Calculated properties

Zr2TaC2N (P3m1, No. 156), point defect B_C (next to 3 Ta and 3 Zr), 1 in every 8 substituted | PBEsol | DOS within ~0.4 eV of E_F: 0.268 states/eV per atom
TiCu3S4 (I-42m, No. 121), point defect v_Cu[0] (site 1 of 2), 32 atoms per supercell | HSEsol | DOS within ~0.4 eV of E_F: 0.600 states/eV per atom
Ta3Nb4N7 (Amm2), Hf substituting for Nb (site 4 of 4), 12.5% Hf | optB88-vdW | DOS within ~0.4 eV of E_F: 0.225 states/eV per atom
MoPt2-type WPt2 | HSE06 | DOS within ~0.4 eV of E_F: 0.414 states/eV per atom
V3PdCu (I4mm), neutral Pd vacancy, 25-atom cell | LDA (VWN) | DOS within ~0.4 eV of E_F: 0.953 states/eV per atom
Ni7Sn (Fm-3m), Co substituting for Ni (next to 12 Ni), 1 in 28 | PBEsol | DOS within ~0.4 eV of E_F: 1.302 states/eV per atom | spin polarisation near the Fermi level: -39.68 % | total magnetic moment per cell: 11.44 Bohr magnetons | highest spin magnetic moment among all atomic sites: 1.893 Bohr magnetons
TiTaMo4 (Cmmm, No. 65) | r²SCAN | DOS within ~0.4 eV of E_F: 0.617 states/eV per atom
Mo5Ag2 (I4/mmm, No. 139), point defect Cu_Ag, 1 in every 10 substituted | r²SCAN+SOC | DOS within ~0.4 eV of E_F: 0.702 states/eV per atom